{"formula": "epsilon-iron monosilicide", "case": "uniaxial strain ε = +0.8% along [111]", "xc": "r²SCAN", "strain energy Es [meV per atom]": 0.878, "uniaxial normal stress (compression negative) [GPa]": 3.379}
{"formula": "Ta₂LiNaO₄", "sg": "P3̄m1", "case": "+1.6% (0001) biaxial strain", "xc": "PET-OMat-S (machine-learned potential)", "strain energy Es [meV per atom]": 8.122, "mean in-plane normal stress in the tension-positive convention [GPa]": 7.497}
{"formula": "aluminium trifluoride", "sg": "Pm3̄m", "case": "-2% (001) biaxial strain", "xc": "LDA", "strain energy Es [meV per atom]": 12.46, "mean in-plane normal stress in the tension-positive convention [GPa]": -8.426}
{"formula": "Al₄Ni₃", "sg": "C2/m", "case": "[001], [010] shear strain component = +2.25%", "xc": "EAM (force field)", "strain energy Es [meV per atom]": 1.063, "σ_shear [GPa]": 1.088}
{"formula": "In₂Sc₂YN₅", "sg": "R3m", "case": "uniaxial strain ε = -0.75% along [11̄00]", "xc": "SevenNet-l3i5+D3(BJ) (machine-learned potential)", "strain energy Es [meV per atom]": 0.585, "uniaxial normal stress (compression negative) [GPa]": -2.010}
{"formula": "ordered AlSb₀.₂₅As₀.₇₅", "sg": "P4̄3m", "case": "+0.75% (001) biaxial strain", "xc": "GFN1-xTB (tight binding)", "strain energy Es [meV per atom]": 0.552, "mean in-plane normal stress in the tension-positive convention [GPa]": 0.511}
{"formula": "RuO2", "sg": "P42/mnm", "case": "-1% uniaxial strain along [001]", "xc": "GFN1-xTB (tight binding)", "strain energy Es [meV per atom]": 1.033, "uniaxial normal stress (compression negative) [GPa]": -2.631}
{"formula": "ordered Si₀.₅Ge₀.₁₂₅Sn₀.₃₇₅", "sg": "Cm", "case": "ε_biax = -4.5% in the (001) plane, all other strains zero", "xc": "SevenNet-0 (machine-learned potential)", "remark": "doubtful: it relaxed to a cell whose proportions differ from the given one's by over 8%", "strain energy Es [meV per atom]": 45.82, "mean in-plane normal stress in the tension-positive convention [GPa]": -7.049}
{"formula": "W₃Se₅S", "case": "2D sheet, biaxial in-plane strain ε = +2%", "xc": "Stillinger-Weber (force field)", "strain energy Es [meV per atom]": 11.35, "mean in-plane stress (σxx + σyy)/2 (negative in compression) [N/m]": 2.842}
{"formula": "La-4310", "sg": "I4/mmm", "case": "+1.5% strain along the [001] axis, no transverse cell relaxation", "xc": "SevenNet-l3i5 (machine-learned potential)", "strain energy Es [meV per atom]": 1.810, "uniaxial normal stress (compression negative) [GPa]": 3.066}
{"formula": "Ru₃NbO₈", "sg": "Cmmm", "case": "+1% (100) biaxial strain", "xc": "GFN1-xTB (tight binding)", "strain energy Es [meV per atom]": 1.923, "mean in-plane normal stress in the tension-positive convention [GPa]": 3.045}
{"formula": "PtZrS₄", "sg": "P2/m", "case": "-2% (100) biaxial strain", "xc": "LDA", "strain energy Es [meV per atom]": 7.604, "mean in-plane normal stress in the tension-positive convention [GPa]": -3.343}
{"formula": "La4Rh3", "sg": "I-43d", "case": "+0.5% biaxial strain in the (110) plane", "xc": "MACE-MPA-0 (machine-learned potential)", "strain energy Es [meV per atom]": 0.303, "mean in-plane normal stress in the tension-positive convention [GPa]": 0.368}
{"formula": "orthorhombic LaScO3", "sg": "Pnma", "case": "+1.5% uniaxial strain along [100]", "xc": "MACE-MPA-0 (machine-learned potential)", "strain energy Es [meV per atom]": 1.673, "uniaxial normal stress (compression negative) [GPa]": 2.663}
{"formula": "ScCu2InO4", "sg": "P2/m", "case": "-4.5% uniaxial strain along [100]", "xc": "PBEsol", "strain energy Es [meV per atom]": 11.82, "uniaxial normal stress (compression negative) [GPa]": -6.077}
{"formula": "ordered InP₀.₅As₀.₅", "sg": "R3m", "case": "+2.4% (0001) biaxial strain", "xc": "PBE", "strain energy Es [meV per atom]": 10.85, "mean in-plane normal stress in the tension-positive convention [GPa]": 2.508}